First-principles data

| formula | case | method | remark | result |
|---|---|---|---|---|
| amorphous In-Ga-Zn oxide (In:Ga:Zn = 1:3:2) | O atom (bonded to 2 Ga and 1 Zn; 3.46 Å from the defect) at an O vacancy holding one H (charge -1; as H on metal; the missing O was bonded to 3 Ga; nearest metals Ga at 1.4 Å, In at 2.1 Å, Zn at 2.4 Å, Ga at 3.3 Å and Ga at 3.4 Å) | r2SCAN | not checked against measurements; a learned potential made the glass; metals trap two of the electrons, and in HSE06 such forms are almost never as stable as charge +1; without the cell's charged background, about 0.2 eV higher per unit of positive charge; with the core hole its sign may differ | initial-state contribution to the O 1s binding energy shift from the average over O atoms in the defect-free film -0.31 eV; change in the atom's initial-state O 1s binding energy on introducing the defect -0.06 eV |
| unsupported (100) nanosheet comprising 6 cationic layers of antipolar Pbca-HfO2 | indices based on a 10.0 × 5.2 × 5.0 Å unit cell, 2×1 in-plane supercell, no adsorbates | r2SCAN+rVV10 | not checked against measurements | cation-plane spacing d(1–2), numbered from the outermost plane, mean of top and bottom 2.429 angstrom; cation-plane spacing d(2–3), numbered from the outermost plane, mean of top and bottom 2.673 angstrom; cation-plane spacing d(3–4), numbered from the outermost plane, mean of top and bottom 2.311 angstrom |
| the gas-phase ion-pair formation e⁻ + TeOBr → TeO⁺ + Br⁻ + e⁻ | - | PBE0-D3(BJ)//ωB97X-D3(BJ) | not checked against measurements | thermodynamic energy threshold E_thr at 0 K 8.31 eV |
| gas-phase reaction YF3 → YF2 + F | - | a collision-limit estimate on ωB97M(2)//PBE0-D3(BJ) | not checked against measurements | upper bound on log10(k∞/s⁻¹) at 200 °C -53.2; upper bound on log10(k∞/s⁻¹) at 300 °C -40.9; upper bound on log10(k∞/s⁻¹) at 400 °C -32.3 |
| zinc oxide | nitrogen-nitrogen pair (NO–NO), spin-1/2 center with charge +1 and roughly C1 symmetry | DD-PBE0 on HSE06 geometries | this charge is never the stable one | net spin magnetization summed over all N sites 0.79 electrons; net spin magnetization summed over all O sites 0.07 electrons; net spin magnetization summed over all Zn sites 0.14 electrons |
| a-InGaZnO4 cooled at a rate of 270 × 10¹² K/s | metal with a share of the trapped electrons at an O vacancy (charge 0) | LAK on r2SCAN geometries | such values missed their lab check; a learned potential made the glass; some sites may ionize in a larger cell; some sites aren't minima in HSE06; some sites include a lasting rearrangement of the glass | ⁷¹Ga QCC magnitude (C_Q), avg. of 20 sites where the metal is Ga 20.1 MHz; min abs(C_Q) of ⁷¹Ga for 20 sites with Ga as that atom 8.7 MHz; ⁷¹Ga nuclear quadrupole coupling constant C_Q (largest absolute value, 20 sites with Ga in that position) 35.1 MHz; 1σ scatter in the magnitude of C_Q(⁷¹Ga) over 20 sites occupied by Ga 6.4 MHz; size of the quadrupole coupling C_Q of ⁷¹Ga (mean over the 16 sites where it's bonded to 3 O) 20.6 MHz; size of the quadrupole coupling C_Q of ⁷¹Ga (mean over the 4 sites where it's bonded to 4 O) 18.3 MHz |
| Al2O3 layer on the (001) surface of silicon | Si atom (bonded to 1 O at 1.66 Å and 3 Si at 2.33 to 2.39 Å; 0.7 Å into the Si from the interface) in a stack | PBEsol ΔSCF on HSE06 geometries | atoms' shifts narrowly missed their lab check; one small model of the interface; the frozen core made Si's shifts 12% too large in test molecules | Si 2p CLS vs. mean BE inside the Si 0.79 eV; Si 2p BE shift due to initial-state effects, relative to the average BE inside the Si 0.53 eV; screening contribution to the Si 2p binding energy shift relative to the average in the interior of the Si layer 0.26 eV |
| CH3CH2CH/TaSi2(10-12) (Si-terminated) | - | RPBE//rev-vdW-DF2 | the same calculation in rev-vdW-DF2 missed its lab check | formation energy w.r.t. CH4(g) + H2(g) 2.76 eV |
| non-crystalline In–Ga–Zn oxide with [In]:[Ga]:[Zn] = 3:1:2 | In atom (bonded to 6 O at 2.12 to 2.38 Å), pristine structure from quench run 2 | LAK on r2SCAN geometries | such values missed their lab check, which had only other elements; a learned potential made the glass | indium-115 quadrupolar coupling C_Q 204 MHz |
| silicon | vanadium interstitial, charge +2, spin 3/2, about Td symmetry, nucleus: V with 10 Si at 2.47 to 2.76 Å, part of the defect and with the most spin | r2SCAN on HSE06 geometries | - | integrated spin magnetization in the atom's Voronoi volume 2.209 electrons |
| amorphous Si3N4, surface groups: 4.3 NH2/nm² + 4.3 NH/nm² | reaction N-H* + HfCl4 → N-HfCl3* + HCl at a full inhibitor layer of trichloro(propyl)silane (bound by Si(nPr)Cl3 + H* → SiC3H7Cl2* + HCl; 2.6 per nm²), less one molecule per cell,, 1.16 nm² slab cell, gas phase at 10 Pa | transition-state theory on optB88-vdW//r2SCAN+rVV10 | not checked against measurements; an unconfirmed saddle; its edge-sharing tetrahedra may be unusually reactive; one patch of a glass that a learned potential made; the slab has a lower form; with estimated vibrations | log10(r_net / s⁻¹) per site at 150 °C, competing reactions neglected -12.8; log10(r_net / s⁻¹) per site at 250 °C, competing reactions neglected -10.7; log10(r_net / s⁻¹) per site at 350 °C, competing reactions neglected -9.3 |
| N(CH3)2 ligand loss from Al(N(CH3)2)I* to give AlI* and N(CH3)2* on the Al-terminated (110) surface of Al3Ti | - | harmonic transition-state theory on r2SCAN+rVV10//rev-vdW-DF2 | the same calculation in rev-vdW-DF2 missed its lab check on barriers | 200 °C forward rate constant, log10(k/s⁻¹) 2.2; 300 °C forward rate constant, log10(k/s⁻¹) 4.1; 400 °C forward rate constant, log10(k/s⁻¹) 5.5; lg(k_rev/s⁻¹) at 300 °C, site-normalised, unit coverages 8.1 |
| uncovered (0001) face of ruthenium | surface Ru atom (bonded to 9 Ru, and to Hf of the adsorbate; level with the adsorbate-free surface's top heavy atom) beside intact adsorbed HfI4, adsorbed at an areal density of 0.99/nm² | RPBE ΔSCF on r2SCAN+rVV10 geometries | its lab check passed, but had no case like this; partly dissociated, with a bond stretched by over 18% | BE(Ru 3d5/2) relative to the Fermi edge with single-line experimental calibration 279.48 eV; ΔBE(Ru 3d5/2) vs. the substrate peak -0.52 eV |
| bilayer of WSSe (Se-W-S from the bottom) on WSSe (S-W-Se from the bottom) in AbA BaB stacking | stacking listed bottom to top, anions in uppercase | optB86b-vdW | not checked against measurements | VB edge position relative to E_vac on the upper side -5.845 eV; E_CBM − E_vac (top side) -4.436 eV |
| AlMe3 adsorbed on amorphous SiO2 with 2.1 OSiMe3 and 2.1 OH per nm² | coverage 0.69 per nm², intact | RPBE-D3//r2SCAN+rVV10 | not checked against measurements; distant slab atoms move, so it may depend on the cell's size; one small patch, and a learned potential made the glass; counts from the monomer, though the vapour can be largely dimers; the surface is metastable, as it has a lower form | adsorption energy (negative if bound) -0.88 eV |
| Ge-Ge bond cleavage in GeHF2-GeH3 (a cluster model of germanium) by HF2⁻ in aqueous solution | 3 additional explicit water molecules, 1 M etchant, associative mechanism | r2SCAN-D4/SMD//B3LYP-D4 | this method missed its lab check | free energy of the product complex with respect to the isolated reactants at 25 °C -7.8 kJ/mol |